{"compound": "monoclinic hafnium dioxide", "space_group": "P2_1/c", "system": "V_O-H_i pair, charge -2, spin 1/2, on the O site with 4 Hf at a mean 2.20 Å, about C1 symmetry, nucleus: Hf with 6 O at 2.09 to 2.27 Å, with the most spin", "method": "hybrid DFT (HSE06)", "remark": "hardly checked against measurements for such a metal; the orbital term is left out, and may be large; the isotropic part lacks core polarization", "¹⁷⁷Hf principal hyperfine coupling constant (smallest in magnitude) [MHz]": -9.99, "intermediate-magnitude principal value of the ¹⁷⁷Hf hyperfine tensor [MHz]": -17.4, "principal component of A(¹⁷⁷Hf) with the largest absolute value [MHz]": -30.5}